LAK on r²SCAN geometries gives a Ga atom (bonded to 4 O; 3.46 Å from the defect) at interstitial H (charge -1; as a hydroxyl; nearest metals Ga at 2.4 Å, In at 2.4 Å, Zn at 2.6 Å, In at 2.8 Å and In at 3.1 Å) in amorphous In-Ga-Zn-O (In:Ga:Zn = 10:1:1) (remark: such values missed their lab check; a learned potential made the glass; metals trap two of the electrons, and in HSE06 such forms are almost never as stable as charge +1; includes a lasting rearrangement of the glass; the sign means little, as η is near 1) a gallium-71 quadrupolar coupling C_Q of -16.6 MHz.
r²SCAN with semicore states gives a Ga atom (bonded to 4 O at 1.79 to 1.86 Å) (the higher in coupling of 2 such) in amorphous In-Ga-Zn-O (In:Ga:Zn = 1:3:2) (defect-free, quenched sample 1) (remark: such values missed their lab check; a learned potential made the glass) a gallium-71 quadrupolar coupling C_Q of 18.3 MHz.
LAK on r²SCAN geometries gives a Ga atom (bonded to 4 O at 1.83 to 1.93 Å) in low-density a-InGaZnO4 model with ρ = 5.53 g·cm⁻³ (defect-free, quenched sample 4) (remark: such values missed their lab check; a learned potential made the glass) a gallium-71 quadrupolar coupling C_Q of 20.5 MHz.
LAK on r²SCAN geometries gives a Ga atom (bonded to 5 O; to 4 O without the defect; 3.42 Å from the defect) at an O vacancy holding one H (charge +1; as H on metal; the missing O was bonded to 3 Ga; nearest metals Ga at 1.8 Å, Ga at 2.0 Å, Ga at 2.3 Å, Ga at 3.1 Å and Ga at 3.2 Å) in amorphous-phase Ga2O3 (remark: such values missed their lab check; a learned potential made the glass; the sign means little, as η is near 1) a gallium-71 quadrupolar coupling C_Q of -11.6 MHz.
LAK on r²SCAN geometries predicts that a Ga atom (bonded to 4 O at 1.81 to 1.86 Å) in amorphous In-Ga-Zn oxide (In:Ga:Zn = 1:3:6) (defect-free, quenched sample 1) (remark: such values missed their lab check; a learned potential made the glass) has a gallium-71 quadrupolar coupling C_Q of 14.8 MHz.
r²SCAN gives a Ga atom (bonded to 4 O at 1.83 to 1.90 Å) (the lower in coupling of 2 such) in amorphous In-Ga-Zn oxide (In:Ga:Zn = 3:1:2) (defect-free, quenched sample 7) (remark: such values missed their lab check; a learned potential made the glass) a gallium-71 quadrupolar coupling C_Q of 12.6 MHz and an EFG asymmetry parameter η of 0.74.
r²SCAN predicts that a Ga atom (bonded to 4 O; 2.91 Å from the defect) at interstitial H (charge +1; as a hydroxyl; nearest metals In at 2.5 Å, In at 2.6 Å, Zn at 2.7 Å, In at 2.8 Å and Zn at 2.8 Å) in amorphous In-Ga-Zn-O (In:Ga:Zn = 1:1:2) (remark: such values missed their lab check; a learned potential made the glass; the sign means little, as η is near 1) has a gallium-71 quadrupolar coupling C_Q of 13.1 MHz and an EFG asymmetry parameter η of 0.90.
HSE06 on r²SCAN geometries predicts that a Ga atom (bonded to 4 O; 2.52 Å from the defect) at interstitial H (charge +1; as a hydroxyl; nearest metals Zn at 2.4 Å, In at 2.5 Å, Ga at 2.5 Å, Ga at 2.5 Å and Zn at 2.6 Å) in amorphous In-Ga-Zn-O (In:Ga:Zn = 2:1:2) (remark: such values missed their lab check; a learned potential made the glass) has a gallium-71 quadrupolar coupling C_Q of 24.1 MHz.
HSE06 on r²SCAN geometries gives a Ga atom (bonded to 5 O; 3.91 Å from the defect) at interstitial H (charge +1; as a hydroxyl; nearest metals Zn at 2.2 Å, Zn at 2.4 Å, Zn at 2.5 Å, Ga at 2.7 Å and Zn at 2.9 Å) in a-GaZnO (Ga:Zn = 2:1) (remark: such values missed their lab check; a learned potential made the glass) a gallium-71 quadrupolar coupling C_Q of 10.3 MHz.
HSE06 on r²SCAN geometries predicts that a Ga atom (bonded to 4 O at 1.83 to 1.96 Å) in amorphous In-Ga-Zn-O (In:Ga:Zn = 2:3:1) (defect-free, quenched sample 2) (remark: such values missed their lab check; a learned potential made the glass) has a gallium-71 quadrupolar coupling C_Q of 29.1 MHz.
LAK on r²SCAN geometries predicts that a Ga atom (bonded to 5 O at 1.90 to 2.03 Å) in a-InGaO (In:Ga = 1:5) (defect-free, quenched sample 1) (remark: such values missed their lab check; a learned potential made the glass) has a gallium-71 quadrupolar coupling C_Q of -21.1 MHz.
r²SCAN predicts that a Ga atom (bonded to 5 O; 3.13 Å from the defect) at an O vacancy holding one H (charge -1; as H on metal; the missing O was bonded to 3 Ga; nearest metals Ga at 1.6 Å, Ga at 1.8 Å, Ga at 2.1 Å, Ga at 3.4 Å and Ga at 3.4 Å) in a-GaZnO (Ga:Zn = 5:1) (remark: such values missed their lab check; a learned potential made the glass; metals trap two of the electrons, and in HSE06 such forms are almost never as stable as charge +1) has a gallium-71 quadrupolar coupling C_Q of 8.7 MHz and an EFG asymmetry parameter η of 0.58.
HSE06 on r²SCAN geometries predicts that a Ga atom (bonded to 5 O at 1.88 to 1.98 Å) in amorphous In-Ga oxide (In:Ga = 3:1) (defect-free, quenched sample 3) (remark: such values missed their lab check; a learned potential made the glass) has a gallium-71 quadrupolar coupling C_Q of 7.7 MHz.
HSE06 on r²SCAN geometries gives a Ga atom (bonded to 4 O; to 5 O without the defect; 2.80 Å from the defect) at interstitial H (charge +1; as a hydroxyl; nearest metals Ga at 2.4 Å, In at 2.5 Å, Ga at 2.6 Å, In at 2.7 Å and Ga at 2.8 Å) in a-InGaO (In:Ga = 1:2) (remark: such values missed their lab check; a learned potential made the glass; the sign means little, as η is near 1) a gallium-71 quadrupolar coupling C_Q of -20.8 MHz.
r²SCAN with semicore states predicts that a Ga atom (bonded to 4 O at 1.80 to 1.91 Å) in amorphous In-Ga-Zn oxide (In:Ga:Zn = 3:1:1) (defect-free, quenched sample 1) (remark: such values missed their lab check; a learned potential made the glass) has a gallium-71 quadrupolar coupling C_Q of 20.7 MHz.
r²SCAN gives a Ga atom (bonded to 4 O; 2.99 Å from the defect) at an O vacancy holding one H (charge +1; as H on metal; the missing O was bonded to 2 In and 1 Ga; nearest metals In at 2.0 Å, In at 2.1 Å, Ga at 3.0 Å, In at 3.3 Å and Zn at 3.3 Å) in amorphous In-Ga-Zn oxide (In:Ga:Zn = 1:2:1) (remark: such values missed their lab check; a learned potential made the glass) a gallium-71 quadrupolar coupling C_Q of 45.8 MHz and an EFG asymmetry parameter η of 0.57.